First-principles data

With r²SCAN, we obtain for O interstitial defect in amorphous InGaZnO4, cooling rate = 3 K/ps (charge 0, as a peroxide ion, with O bonded to Zn at 1.97 Å, Ga at 2.11 Å, In at 2.29 Å, and O bonded to Zn at 2.08 Å, Zn at 2.14 Å) (remark: a learned potential made the glass) an O–O bond length of 1.496 Å, a highest harmonic vibrational frequency of the defect atoms (host fixed) of 842 cm⁻¹ and a mean Bader atomic charge QB of the specified O atoms of -0.71 e. With r²SCAN, we obtain for an interstitial O2 molecule in amorphous In-Zn oxide (In:Zn = 1:2) (charge 0, as a triplet O2 molecule, with O bonded to In at 2.38 Å, and O bonded to In at 2.57 Å) (remark: a learned potential made the glass) an O–O bond length of 1.220 Å, a highest harmonic vibrational frequency of the defect atoms (host fixed) of 1436 cm⁻¹ and a mean Bader atomic charge QB of the specified O atoms of -0.11 e. With r²SCAN, we obtain for an interstitial O2 molecule in 1:1:4 amorphous In-Ga-Zn oxide (ratio In:Ga:Zn) (charge -2, as a peroxide ion, with O bonded to Zn at 1.99 Å, Zn at 2.12 Å, Zn at 2.13 Å, and O bonded to Ga at 1.98 Å, Zn at 2.43 Å, Zn at 2.43 Å) (remark: a learned potential made the glass) an O–O bond length of 1.498 Å, a highest harmonic vibrational frequency of the defect atoms (host fixed) of 844 cm⁻¹ and a mean Bader atomic charge QB of the specified O atoms of -0.73 e. Calculations on interstitial O in amorphous Ga-Zn oxide (Ga:Zn = 2:1) (charge 0, as a peroxide ion, with O bonded to Ga at 2.06 Å, Ga at 2.22 Å, and O bonded to Ga at 1.95 Å, Ga at 2.08 Å) with r²SCAN (remark: a learned potential made the glass) yield an O–O bond length of 1.462 Å, a highest harmonic vibrational frequency of the defect atoms (host fixed) of 929 cm⁻¹ and a mean Bader atomic charge QB of the specified O atoms of -0.72 e. With r²SCAN, we obtain for the O2 interstitial in amorphous In-Zn oxide with a cation ratio of In:Zn = 2:1 (charge q = 0, triplet-state O2, no bonds from either O to metal cations) (remark: a learned potential made the glass) an O–O bond length of 1.218 Å, a highest harmonic vibrational frequency of the defect atoms (host fixed) of 1454 cm⁻¹ and a mean Bader atomic charge QB of the specified O atoms of -0.08 e. With r²SCAN, we obtain for holes self-trapped as a peroxide in the +2 charge state in amorphous gallium zinc oxide (Ga:Zn atomic ratio 5:1) (charge +2, as a peroxide ion, with O bonded to Ga at 1.90 Å, Ga at 2.10 Å, and O bonded to Ga at 1.98 Å, Ga at 2.01 Å) (remark: a learned potential made the glass) an O–O bond length of 1.480 Å, a highest harmonic vibrational frequency of the defect atoms (host fixed) of 864 cm⁻¹ and a mean Bader atomic charge QB of the specified O atoms of -0.70 e. With r²SCAN, we obtain for the O2 interstitial in amorphous Ga-Zn oxide with a cation ratio of Ga:Zn = 1:5 (charge -2, as a peroxide ion, with O bonded to Ga at 1.93 Å, Zn at 1.93 Å, and O bonded to Zn at 1.97 Å, Zn at 2.08 Å) (remark: a learned potential made the glass) an O–O bond length of 1.494 Å, a highest harmonic vibrational frequency of the defect atoms (host fixed) of 845 cm⁻¹ and a mean Bader atomic charge QB of the specified O atoms of -0.71 e. With r²SCAN, we obtain for an interstitial O2 molecule in 4:2:3 amorphous In-Ga-Zn oxide (ratio In:Ga:Zn) (charge -2, as a peroxide ion, with O bonded to Zn at 2.03 Å, In at 2.24 Å, In at 2.50 Å, and O bonded to In at 2.19 Å, In at 2.47 Å) (remark: a learned potential made the glass; in a larger cell the conduction band may take its electrons) an O–O bond length of 1.466 Å, a highest harmonic vibrational frequency of the defect atoms (host fixed) of 907 cm⁻¹ and a mean Bader atomic charge QB of the specified O atoms of -0.72 e. With r²SCAN, we obtain for an interstitial O2 molecule in 3:2:1 amorphous In-Ga-Zn oxide (ratio In:Ga:Zn) (charge q = 0, triplet-state O2, no bonds from either O to metal cations) (remark: a learned potential made the glass) an O–O bond length of 1.206 Å, a highest harmonic vibrational frequency of the defect atoms (host fixed) of 1585 cm⁻¹ and a mean Bader atomic charge QB of the specified O atoms of -0.04 e. Calculations on oxygen interstitial (O_i) in a-In-Ga-Zn-O with In:Ga:Zn = 5:1:6 (charge 0, as a peroxide ion, with O bonded to Zn at 2.04 Å, In at 2.22 Å, and O bonded to In at 2.36 Å, In at 2.44 Å, In at 2.47 Å) with r²SCAN (remark: a learned potential made the glass) yield an O–O bond length of 1.494 Å, a highest harmonic vibrational frequency of the defect atoms (host fixed) of 834 cm⁻¹ and a mean Bader atomic charge QB of the specified O atoms of -0.72 e. With r²SCAN, we obtain for interstitial O in amorphous In-Zn oxide (In:Zn = 1:1) (charge 0, as a peroxide ion, with O bonded to Zn at 2.01 Å, Zn at 2.09 Å, In at 2.22 Å, and O bonded to In at 2.15 Å, In at 2.46 Å) (remark: a learned potential made the glass) an O–O bond length of 1.483 Å, a highest harmonic vibrational frequency of the defect atoms (host fixed) of 855 cm⁻¹ and a mean Bader atomic charge QB of the specified O atoms of -0.71 e. With r²SCAN, we obtain for an interstitial O2 molecule in amorphous In-Ga-Zn oxide (In:Ga:Zn = 1:3:2) (charge -2, as a peroxide ion, with O bonded to Zn at 1.99 Å, In at 2.25 Å, and O bonded to Ga at 1.89 Å, In at 2.26 Å) (remark: a learned potential made the glass) an O–O bond length of 1.480 Å, a highest harmonic vibrational frequency of the defect atoms (host fixed) of 874 cm⁻¹ and a mean Bader atomic charge QB of the specified O atoms of -0.70 e. Calculations on self-trapped holes (a peroxide at charge +2) in amorphous In-Ga oxide (In:Ga = 1:1) (charge +2, as a peroxide ion, with O bonded to In at 2.20 Å, In at 2.30 Å, In at 2.30 Å, and O bonded to Ga at 1.99 Å, In at 2.16 Å) with r²SCAN (remark: a learned potential made the glass) yield an O–O bond length of 1.507 Å, a highest harmonic vibrational frequency of the defect atoms (host fixed) of 850 cm⁻¹ and a mean Bader atomic charge QB of the specified O atoms of -0.72 e. With r²SCAN, we obtain for an interstitial O2 molecule in 1:4:1 amorphous In-Ga-Zn oxide (ratio In:Ga:Zn) (charge -1, as a superoxide ion, with O bonded to Zn at 2.17 Å, In at 2.33 Å, and O bonded to In at 2.25 Å, Ga at 2.33 Å) (remark: a learned potential made the glass) an O–O bond length of 1.326 Å, a highest harmonic vibrational frequency of the defect atoms (host fixed) of 1148 cm⁻¹ and a mean Bader atomic charge QB of the specified O atoms of -0.43 e. With r²SCAN, we obtain for an interstitial O2 molecule in amorphous In-Ga-Zn oxide (In:Ga:Zn = 2:1:3) (charge -1, as a superoxide ion, with O bonded to Zn at 2.01 Å, and O bonded to Ga at 2.14 Å, Zn at 2.31 Å) (remark: a learned potential made the glass) an O–O bond length of 1.322 Å, a highest harmonic vibrational frequency of the defect atoms (host fixed) of 1173 cm⁻¹ and a mean Bader atomic charge QB of the specified O atoms of -0.40 e. With r²SCAN, we obtain for oxygen interstitial defect in a-In-Ga-O, In/Ga = 3/1 (charge 0, as a peroxide ion, with O bonded to In at 2.09 Å, In at 2.23 Å, and O bonded to In at 2.20 Å, In at 2.22 Å) (remark: a learned potential made the glass) an O–O bond length of 1.460 Å, a highest harmonic vibrational frequency of the defect atoms (host fixed) of 929 cm⁻¹ and a mean Bader atomic charge QB of the specified O atoms of -0.70 e. Calculations on oxygen interstitial defect in a-In-Ga-O, In/Ga = 2/1 (charge 0, as a peroxide ion, with O bonded to In at 2.10 Å, In at 2.12 Å, and O bonded to In at 2.27 Å, In at 2.33 Å) with r²SCAN (remark: a learned potential made the glass) yield an O–O bond length of 1.460 Å, a highest harmonic vibrational frequency of the defect atoms (host fixed) of 940 cm⁻¹ and a mean Bader atomic charge QB of the specified O atoms of -0.70 e. Calculations on interstitial O in amorphous Ga-Zn oxide (Ga:Zn = 1:1) (charge 0, as a peroxide ion, with O bonded to Ga at 1.91 Å, Zn at 2.00 Å, and O bonded to Ga at 1.89 Å, Zn at 2.32 Å) with r²SCAN (remark: a learned potential made the glass) yield an O–O bond length of 1.481 Å, a highest harmonic vibrational frequency of the defect atoms (host fixed) of 887 cm⁻¹ and a mean Bader atomic charge QB of the specified O atoms of -0.71 e. With r²SCAN, we obtain for an interstitial O2 molecule in 4:1:1 amorphous In-Ga-Zn oxide (ratio In:Ga:Zn) (charge -2, as a peroxide ion, with O bonded to Zn at 2.03 Å, Zn at 2.13 Å, and O bonded to Ga at 1.96 Å, Ga at 2.04 Å, In at 2.38 Å) (remark: a learned potential made the glass) an O–O bond length of 1.469 Å, a highest harmonic vibrational frequency of the defect atoms (host fixed) of 884 cm⁻¹ and a mean Bader atomic charge QB of the specified O atoms of -0.71 e. Calculations on an interstitial O2 molecule in 3:1:1 amorphous In-Ga-Zn oxide (ratio In:Ga:Zn) (charge -1, as a superoxide ion, with O bonded to In at 2.31 Å, In at 2.53 Å, and O bonded to no metal) with r²SCAN (remark: a learned potential made the glass; in a larger cell the conduction band may take its electrons) yield an O–O bond length of 1.317 Å, a highest harmonic vibrational frequency of the defect atoms (host fixed) of 1190 cm⁻¹ and a mean Bader atomic charge QB of the specified O atoms of -0.40 e. Calculations on the O2 interstitial in amorphous In-Ga oxide with a cation ratio of In:Ga = 1:2 (charge -2, as a peroxide ion, with O bonded to Ga at 2.07 Å, Ga at 2.19 Å, and O bonded to Ga at 2.00 Å) with r²SCAN (remark: a learned potential made the glass) yield an O–O bond length of 1.483 Å, a highest harmonic vibrational frequency of the defect atoms (host fixed) of 861 cm⁻¹ and a mean Bader atomic charge QB of the specified O atoms of -0.71 e. With r²SCAN, we obtain for holes self-trapped as a peroxide in the +2 charge state in amorphous indium zinc oxide (In:Zn atomic ratio 1:3) (charge +2, as a peroxide ion, with O bonded to Zn at 2.04 Å, Zn at 2.07 Å, In at 2.56 Å, and O bonded to Zn at 1.95 Å, Zn at 2.19 Å, In at 2.32 Å) (remark: a learned potential made the glass; the holes would rather be in the valence band) an O–O bond length of 1.493 Å, a highest harmonic vibrational frequency of the defect atoms (host fixed) of 821 cm⁻¹ and a mean Bader atomic charge QB of the specified O atoms of -0.70 e.